{"compound": "Lu2IrHg", "space_group": "P4/mmm", "method": "DFT-r2SCAN", "net moment [μB per atom]": 0.00}
{"compound": "NaTlMg2F6", "space_group": "R3", "method": "DFT-r2SCAN", "net moment [μB per atom]": 0.00}
{"compound": "LiAlTe2", "space_group": "Pna21", "method": "DFT-r2SCAN", "net moment [μB per atom]": 0.00}
{"compound": "AlNbO4", "space_group": "I41md", "method": "DFT-r2SCAN", "net moment [μB per atom]": 0.00}
{"compound": "BaMgCdAs2", "space_group": "P3m1", "method": "DFT-r2SCAN", "net moment [μB per atom]": 0.00}
{"compound": "scheelite-type SmVO4", "method": "DFT-r2SCAN", "remark": "4f moments left out", "net moment [μB per atom]": 0.00}
{"compound": "NaMoO3", "space_group": "P63/mmc", "method": "DFT-r2SCAN", "net moment [μB per atom]": 0.00}
{"compound": "Au3GaBi2", "space_group": "P3m1", "method": "DFT-r2SCAN", "net moment [μB per atom]": 0.00}
{"compound": "CuGe2P2", "space_group": "I-4", "method": "DFT-PBEsol", "net moment [μB per atom]": 0.00}
{"compound": "Li2MnO3", "space_group": "Immm", "method": "r²SCAN+U", "net moment [μB per atom]": 0.00}
{"compound": "Na2MgSnS4", "space_group": "I-4", "method": "r²SCAN+rVV10", "net moment [μB per atom]": 0.00}
{"compound": "SrIrB", "space_group": "Cmce", "method": "DFT-r2SCAN", "net moment [μB per atom]": 0.00}
{"compound": "NaGeP", "space_group": "P63mc", "method": "DFT-r2SCAN", "net moment [μB per atom]": 0.00}
{"compound": "BaZn13", "space_group": "Fm-3c", "method": "DFT-r2SCAN", "net moment [μB per atom]": 0.00}
{"compound": "Hg3Ge", "space_group": "R-3m", "method": "DFT-PBE", "net moment [μB per atom]": 0.00}
{"compound": "Sr2GaNbO6", "space_group": "I4/m", "method": "DFT-r2SCAN", "net moment [μB per atom]": 0.00}